| Crystal | Symmetry | System | Functional | Remark | Result | lab value |
|---|---|---|---|---|---|---|
| TaMnB2 | Amm2 | on the lattice of VMnB2 | DFT-PBEsol | - | magnetic moment 0.28 μB per atom | - |
| MoNbSe4 | P-6m2 | at 6 GPa | PBE+D3(BJ) | - | lattice constant a 3.278 Å; lattice constant c 12.02 Å; density 7.496 g/cm³; mean distance to the nearest neighbour 2.532 Å; shortest distance from Se to its first shell of neighbours 2.513 Å; longest distance from Se to its first shell of neighbours 2.551 Å | - |
| SnSiO$_{4}$ | Cmmm | -1% biaxial strain in the (001) plane | PET-OMat-S (machine-learned potential) | - | energy relative to the unstrained cell 2.467 meV/atom; mean in-plane stress, positive in tension -3.943 GPa | - |
| GeSi$_{2}$N$_{4}$ | Pm | -0.75% biaxial strain in the (100) plane | HSE06@PBE | - | computed band gap 5.08 eV | - |
| In$_{2}$AlP$_{2}$As | P3m1 | at 0.5 GPa | GFN1-xTB (tight binding) | - | volume 24.4 Å³ per atom | - |
| TaReS$_{3}$Te | P3m1 | - | optB88-vdW | - | density of states within about 0.2 eV of the Fermi level 0.879 states/eV per atom | - |
| InGaSe2 | R3m | - | MACE-MPA-0+D3(BJ) (machine-learned potential) | - | bulk modulus 29 GPa | - |
| Ga$_{2}$AlP$_{2}$Sb | P3m1 | on the lattice of Ga2AlP2As | DFT-PBE | doubtful: the gap is so narrow that the bands may be crossed or inverted | computed smallest direct gap 0.041 eV | - |
| B1 caesium hydride | - | - | HSE03 | - | computed band gap 2.93 eV | band gap 4.4 eV (at zero pressure) |
| InGaNAs | P3m1 | +1.2% uniaxial strain along [1-100] | DFT-PBEsol | - | mean transverse strain -0.340 % | - |
| vanadium(IV) telluride (VTe$_{2}$) | - | free-standing 2D crystal | PW91 | - | largest spin moment on one atom 0.683 μB | - |
| MoPAs | Cmc2$_{1}$ | - | PET-OMAD-S (machine-learned potential) | without LO-TO splitting | highest zone-center phonon 419 cm⁻¹ | - |
| SnGe2Te3 | P1 | P1 order with 50% unlike pairs | PET-OMat-S (machine-learned potential) | - | energy relative to the Cm order -1.619 meV/atom | - |
| LaCl | R-3m | - | r2SCAN+D3(BJ) | - | density 4.439 g/cm³; mean distance to the nearest neighbour 2.910 Å; lattice constant a 4.039 Å; mean distance from the La site to its 3 nearest neighbours 2.910 Å | a = 4.103, c = 27.596 Å (ZrBr type, single crystal, X-ray diffraction) |
| CaZrCo$_{4}$Si$_{4}$ | C2/m | -1.5% uniaxial strain along [010] | PET-OMat-S (machine-learned potential) | - | volume 14.1 Å³ per atom | - |
| Ag$_{3}$Sb | Pmm2 | -1% uniaxial strain along [001] | DFT-PBEsol | - | density of states within about 0.2 eV of the Fermi level 0.281 states/eV per atom; mean Fermi velocity 9.489 10⁵ m/s; energy relative to the unstrained cell 0.353 meV/atom; uniaxial stress, positive in tension -0.556 GPa | - |
| ThGeO4 | I41/a | -0.75% biaxial strain in the (001) plane | DFT-PBEsol | - | energy relative to the unstrained cell 1.363 meV/atom; mean in-plane stress, positive in tension -2.332 GPa | - |
| FeB-type TiSi | Pnma | - | DFT (LDA) | - | density of states within about 0.2 eV of the Fermi level 0.318 states/eV per atom | - |
| InGaSSe | P-6m2 | +0.75% biaxial strain in the (0001) plane | PBE+D3(BJ) | - | volume 25.5 Å³ per atom | - |
| Pb$_{4}$Se$_{3}$Te | C2/m | +1.5% biaxial strain in the (100) plane | DFT-PBEsol | - | volume 30.0 Å³ per atom | - |
| MnFeSSe | - | sheet, +2.4% uniaxial strain in its plane, at right angles to a shortest lattice vector | DFT-PBEsol | doubtful | density of states within about 0.2 eV of the Fermi level 0.532 states/eV per atom; spin polarisation near the Fermi level 4.55 %; largest spin moment on one atom 2.500 μB; energy relative to the unstrained cell 0.978 meV/atom; uniaxial stress, positive in tension 0.484 N/m | - |
| NbTaV2O8 | Pm | - | DFT-PBE | - | shortest distance from Ta to its first shell of neighbours 1.896 Å; longest distance from Ta to its first shell of neighbours 2.146 Å | - |
| WMoO6 | P4/n | -1.2% biaxial strain in the (001) plane | PET-MAD-S 1.6 (machine-learned potential) | - | energy relative to the unstrained cell 2.358 meV/atom; mean in-plane stress, positive in tension -2.383 GPa | - |
| germanium(IV) selenide (GeSe$_{2}$) | I-42d | +4.5% uniaxial strain along [001] | DFT-PBE | - | lowest optical phonon at the zone centre (negative if imaginary) 45.46 cm⁻¹ | - |
| Ca2OsH6 | Fm-3m | +2% biaxial strain in the (110) plane | DFT-PBE | - | volume 10.8 Å³ per atom | - |
| InGa$_{3}$Se$_{3}$S | P3m1 | - | r2SCAN+rVV10 | - | hole mass (harmonic mean over directions) 0.265 m_e | - |
| HfNb$_{3}$O$_{8}$ | P-42m | - | SevenNet-l3i5 (machine-learned potential) | - | formation energy -2.59 eV per atom | - |
| Mg2Pb3Se5 | I4/mmm | -1.6% uniaxial strain along [100] | HSE03 | - | computed smallest direct gap 0.964 eV | - |
| Sn6Si5C | P3m1 | - | DFT-PBEsol | - | formation energy 0.48 eV per atom | - |
| VMoGeSi$_{3}$ | Amm2 | at 1.5 GPa | PET-OMAD-S (machine-learned potential) | - | volume 13.2 Å³ per atom | - |
| CsCl-type cobalt monosilicide | - | +2.4% biaxial strain in the (111) plane | DFT-PBE | - | lattice constant a 2.809 Å; density 6.530 g/cm³; mean distance to the nearest neighbour 2.358 Å; shortest distance from Si to its first shell of neighbours 2.358 Å; longest distance from Si to its first shell of neighbours 2.457 Å; strain normal to the (111) plane -2.228 % | unstrained CoSi (cubic, P213): density 6.65 g/cm³ |
| HfZrC$_{2}$ | P4/mmm | +1% uniaxial strain along [001] | DFT-PBE | - | density of states within about 0.2 eV of the Fermi level 0.141 states/eV per atom; energy relative to the unstrained cell 1.669 meV/atom; uniaxial stress, positive in tension 4.205 GPa | - |